First-principles data

According to HSE06 ΔSCF on r2SCAN+rVV10 geometries, an O atom (in OH; bonded to H, and to Al of the surface) of reacted H2O (split into OH (on Al) and H (on N)) on bare (10-10) face of AlN (coverage = 1.08/nm2) (remark: not checked against measurements; other products may be lower) has a core-level O 1s binding-energy shift (relative to O bonded to 2 H in gaseous H2O) of -4.36 eV.
At the HSE06-D3(BJ)//r2SCAN+rVV10 with a ωB97M-V cluster correction level, the etch step (*O)3HfF + H2O(g) → (*O)2HfF(OH)···*OH (H2O adding across the Hf-O back bond; Hf in place of the reacting Si atom) on α-cristobalite SiO2(101) with 4.9 single silanols per nm² (1.63 nm² cell) (remark: r2SCAN+rVV10 missed its lab check on barriers) shows an activation barrier (from the adsorbed state) of 0.94 eV, a transition-state energy (relative to the separated reactants) of -0.17 eV and a reverse barrier of 0.20 eV.
At the r²SCAN level, Si_i in B-Nb2O5 shows a distance from the Si atom to its nearest neighbour, O (charge +4) of 1.73 Å and a distance from the Si atom to its nearest neighbour, O (charge +3) of 1.74 Å.
According to GGA-PBEsol, wurtzite Al0.75Sc0.25N alloyed with Ga at 16.7% of the cation sites ((0001) film, in-plane biaxial strain -3%, a single quasi-random Al28Sc12Ga8N48 configuration) (remark: the same calculation in r2SCAN+rVV10 missed its lab check) has an electromechanical coupling kt² of 4.5 %.